| Compound | Symmetry | System | Theory | Remark | Result | expt. |
|---|---|---|---|---|---|---|
| antiperovskite Sr3SnO | Pm-3m | -3% uniaxial strain along [110] | DFT (PBEsol) | - | computed Eg 0.0 eV | - |
| Cd1 Hg1 Se3 Zn1 | Imm2, orthorhombic | - | DFT-LDA | - | formation energy per atom -0.4 eV atom⁻¹ | - |
| Al1 As4 Sb3 | Pmm2, orthorhombic | - | SevenNet-l3i5 (machine-learned potential) | - | formation energy per atom -0.1 eV atom⁻¹ | - |
| germanium oxide | P2₁3, cubic | - | optB86b-vdW | - | computed Eg 3.5 eV | GeO2 (rutile, P42/mnm): band gap 4.68 eV |
| Mg2Cu | Fddd | -1% uniaxial strain along [010] | PET-OMat-S (machine-learned potential) | - | strain-induced change in total energy 0.451 meV atom⁻¹; longitudinal stress in uniaxial tension (+) or compression (−) -0.807 GPa | - |
| Ga3AlP2As2 | Pm | +1.6% biaxial strain in the (001) plane, other dimensions held | DFT (PBE) | - | strain-induced change in total energy 5.631 meV atom⁻¹; direction-averaged in-plane stress σip (positive for tension) 2.580 GPa | - |
| PbSn3O4 | Cm | at 1 GPa | rev-vdW-DF2 | - | harmonic mean of the directional hole effective masses 1.145 m0 | - |
| Hf1 Pt1 S4 | P2/m, monoclinic | +1.5% biaxial strain in (100), no Poisson relaxation | rev-vdW-DF2 | doubtful | harmonic mean of the directional hole effective masses 0.760 m0 | - |
| As1 Ga2 N1 | P4̄m2, tetragonal | shear strain of +3.38% between the [100] and [001] directions | PET-OMAD-S (machine-learned potential) | without LO-TO splitting | top zone-centre optical mode 468 1/cm | - |
| KInClBr | Amm2 | - | r2SCAN+rVV10 | doubtful: it includes the strain energy of another functional's geometry | formation energy per atom -1.5 eV atom⁻¹ | - |
| Fe1 In1 O3 | R3̄, rhombohedral | - | DFT (PBE) | - | harmonic mean of the directional hole effective masses 1.933 m0; largest on-site spin moment 3.684 μB | - |
| Ba1 O6 Sn1 Zr2 | Pmm2, orthorhombic | - | MACE-MPA-0 (machine-learned potential) | - | min. optical phonon freq. at Γ (imag. as negative) 25.18 1/cm | - |